DFT results

| crystal | space group | system | functional | remark | result | experiment |
|---|---|---|---|---|---|---|
| MnFe14Si | #65 | uniaxial [100] strain of +1.5% | GGA-PBEsol | - | N(E) within ~0.4 eV of EF 1.020 states/eV per atom; spin polarization near the Fermi level 26.84 %; highest spin moment of any atom 2.262 μB; energy difference ΔE with respect to the unstrained lattice 1.252 meV per atom; axial stress under uniaxial loading (tensile positive) 2.460 GPa | - |
| Hg2CdTe3 | #139 | - | LDA | doubtful: it includes the strain energy of another functional's geometry | formation energy from the elements -0.1 eV atom⁻¹ | - |
| InAl2B5N8 | P3m1 | - | rVV10 | - | formation energy from the elements -0.3 eV atom⁻¹ | - |
| ordered In0.5Al0.5S0.25Te0.75 | #156 | (0001) in-plane biaxial strain of -1% | MACE-MPA-0+D3(BJ) (machine-learned potential) | - | cell volume per atom 30 A^3/atom | - |
| ZnSiP2 | #33 | uniaxial [100] strain of +1.5%, laterally clamped | GGA-PBEsol | - | threshold energy for strong absorption (10 per micrometer) 2.541 eV; R(589 nm) 36.58 %; RI at 589 nm 4.060; optical constant k at λ = 589 nm 0.079; RI at 193 nm 1.408; optical constant k at λ = 193 nm 2.749 | unstrained ZnSiP2 (I-42d): refractive index = 3.31 (at 600 nm, in the basal plane, 300 K) |
| C16H4Cl4N4 | #2 | 2 GPa | HSE06+D3 | - | lattice parameter a 5.625 Å; unit cell dimension b 6.123 Å; c-axis lattice parameter 9.853 Å; theoretical density 2.021 g/cm^3; mean nearest-neighbour distance 1.312 Å; minimum distance from H to its nearest neighbors 1.079 Å | - |
| TaMnCo2 | #123 | 120° spiral magnetic order | GGA-PBEsol | - | N(E) within ~0.4 eV of EF 1.150 states/eV per atom | - |
| RhNi3Cu4 | #139 | 15 GPa | LDA | - | N(E) within ~0.2 eV of EF 1.512 states/eV per atom; spin polarization near the Fermi level -15.95 %; highest spin moment of any atom 0.181 μB | - |
| NbW4S9Te | R3m | - | GFN1-xTB (tight binding) | - | N(E) within ~0.4 eV of EF 0.250 states/eV per atom | - |
| Sr2LaO3F | #129 | - | SevenNet-0+D3(BJ) (machine-learned potential) | - | frequency of the lowest Γ-point optical mode (negative values denote imaginary frequencies) -160.1 1/cm | - |
| L12 Fe3Ga | - | uniaxial [111] strain of -2.25%, laterally clamped | PBEsol+DMFT | - | largest screened d-shell local moment in the paramagnetic phase 1.570 μB; max. d-shell μ_inst 2.215 μB; mass enhancement factor 4.065 | - |
| HfSn3TeS7 | Pm | - | MACE-MPA-0 (machine-learned potential) | doubtful: it includes the strain energy of another functional's geometry | formation energy from the elements -0.6 eV atom⁻¹ | - |
| MgScIr4 | F-43m | +1% uniaxial strain along [111] | HSE06 | - | N(E) within ~0.2 eV of EF 0.639 states/eV per atom; energy difference ΔE with respect to the unstrained lattice 1.571 meV per atom; axial stress under uniaxial loading (tensile positive) 2.996 GPa | - |
| Sr3WO6 | #12 | (010) in-plane biaxial strain of +2% | HSE06 | - | distance from tungsten to the furthest atom in its first coordination sphere 1.940 Å; strain perpendicular to the (010) plane -1.577 % | - |
| Nb3TeI7 | #156 | - | r2SCAN+D3(BJ) | doubtful | reciprocal of the direction-averaged inverse hole effective mass 2.224 m₀ | - |
| Hf3Pt | #63 | - | PET-OMat-S (machine-learned potential) | - | cell volume per atom 21 A^3/atom | - |
| Sr3Al | #123 | - | TM | - | formation energy from the elements 0.0 eV atom⁻¹ | - |
| C3H5I5NNb | #33 | - | r2SCAN+D3(BJ) | - | theoretical density 3.615 g/cm^3; mean nearest-neighbour distance 1.720 Å; lattice parameter a 15.06 Å; unit cell dimension b 10.40 Å; c-axis lattice parameter 9.174 Å; mean first-shell distance at the I site 2.720 Å | - |
| Pb2Cd2HgSe5 | #8 | - | MACE-MPA-0 (machine-learned potential) | - | formation energy from the elements -0.4 eV atom⁻¹ | - |
| La3CuZrS7 | #173 | (10-10) in-plane biaxial strain of +2.4% | r²SCAN | - | effective mass of electrons 1.01 m₀ | - |
| HfZrV2Se8 | P2/m | at 1 GPa | rev-vdW-DF2 | - | N(E) within ~0.4 eV of EF 0.514 states/eV per atom; spin polarization near the Fermi level 55.74 %; highest spin moment of any atom 1.208 μB | - |
| BaSrMgGa2P4 | Cm | - | SevenNet-l3i5 (machine-learned potential) | - | cell volume per atom 23 A^3/atom | - |
| CdHfN2 | #156 | - | GGA-PBEsol | - | effective mass of electrons 0.21 m₀ | - |
| C7H8Se | P21 | at 2 GPa | r2SCAN+D3(BJ)+SOC | - | calculated Eg 3.1 eV | - |
| FeS2I | #12 | (001) in-plane biaxial strain of +4.5% | r²SCAN | - | N(E) within ~0.4 eV of EF 0.431 states/eV per atom; spin polarization near the Fermi level 16.60 %; highest spin moment of any atom 1.265 μB | - |
| ordered In0.5Al0.5Se | #122 | 1 GPa | HSE06 | - | calculated smallest direct gap 2.234 eV; reciprocal of the direction-averaged inverse hole effective mass 0.428 m₀ | - |
| UIrGa5 | #123 | - | PBEsol+SOC | - | highest spin moment of any atom 1.286 μB; max. abs. orbital moment on a single atom 1.230 μB | - |
| CaLaPd2Si4 | #38 | - | HSE12 | - | calculated Eg 0.0 eV | - |
| Au2AgSn4 | #166 | 1.5 GPa | r²SCAN | - | cell volume per atom 24 A^3/atom | - |
| MoGeO4 | #113 | - | PBEsol+SOC | - | net magnetic moment μ 0.3 μB/atom | - |
| AgAlO2 | P63/mmc | +4.5% shear strain between [0001] and [11-20] | r²SCAN | doubtful: two programs disagree under PBEsol | reciprocal of the direction-averaged inverse hole effective mass 6.545 m₀ | - |
| ZrIrCuAl | #215 | - | HSE06 | - | calculated Eg 0.0 eV | - |